RhNi₃(100) (I4/mmm, #139), t_film = 5.3 Å
functional: PBEsol
DOS near EF (about ±0.2 eV): 1.636 states/eV per atom
spin polarisation of the electronic states near the Fermi level: -44.47 %
max. atomic spin moment ms: 0.822 μ_B

BaHfP₂ (R3̄m, #166)
functional: mTASK
DOS near EF (about ±0.2 eV): 0.040 states/eV per atom

La₂RuPd (Fm3̄m, #225), neutral Ru vacancy, 32-atom host supercell, chemical potentials taken from the elemental phases
functional: TM
remark: doubtful: it includes the strain energy of another functional's geometry
formation enthalpy: 0.01 eV

SrYIr4 (F-43m), neutral Y-on-Ir antisite, 24-atom cell
functional: r²SCAN+D3(BJ)+SOC
DOS near EF (about ±0.4 eV): 0.703 states/eV per atom

y-Y₂Si₂O₇, Cd at the Y position, substitution level 1/8
functional: MACE-MPA-0+D3(BJ) (machine-learned potential)
substitution energy: 7.60 eV

Co₄Ga₃Sn (R3̄m, #166)
functional: r2SCAN
a: 4.122 Å
lattice parameter c: 20.45 Å

Ge3As2P (C2/m), neutral O interstitial, 36-atom cell
functional: r²SCAN+D3(BJ)
displacement d_max of the most displaced host atom: 0.102 Å

Au4In2Sb (R-3m), (11-20) surface, 5.4 Å film
functional: HSE06
theoretical bandgap: 0.00 eV

BaSrCa₂Sb₂O(100) (I4mm, #107), t_film = 4.8 Å
functional: PBEsol
EA: 1.66 eV

BaCo₂S₃ (Cmcm, #63), As at the S position (4-fold site), substitution level 1/12
functional: r²SCAN+rVV10
DOS near EF (about ±0.4 eV): 0.547 states/eV per atom
spin polarisation of the electronic states near the Fermi level: -14.62 %
total spin moment per cell: 12.84 μ_B
max. atomic spin moment ms: 1.405 μ_B

L12 Ni3Ge (Pm-3m), Au substituting for Ni, 16.7% Au
functional: LDA
DOS near EF (about ±0.4 eV): 0.587 states/eV per atom

GaO (Immm), (010) surface, 9.9 Å film
functional: r²SCAN+D3(BJ)
EA: 2.90 eV

rhodochrosite (MnCO3) (R-3c)
functional: HSE06
theoretical largest eigenvalue gap in the neighborhood of the Fermi level: 5.361 eV
theoretical energy separation between the highest filled and lowest empty states: 5.361 eV
max. atomic spin moment ms: 4.602 μ_B
experiment: ordered moment 5 μB (calcite, for Mn)

Na₂Cu₂ZrS₄(001) (C2/m, #12), t_film = 6.5 Å
functional: PBEsol
EA: 2.56 eV

In₃As₂Sb (P3̄m1, #164), neutral antisite As on the In sublattice (next to 6 As), 24-atom host supercell, chemical potentials taken from the elemental phases
functional: PET-MAD-S 1.6 (machine-learned potential)
formation enthalpy: 0.91 eV

SrHf₇C₈ (P4/mmm, #123), far configuration
functional: MS1
remark: doubtful: it includes the strain energy of another functional's geometry
defect pairing energy (negative when pairing is favourable): 0.276 eV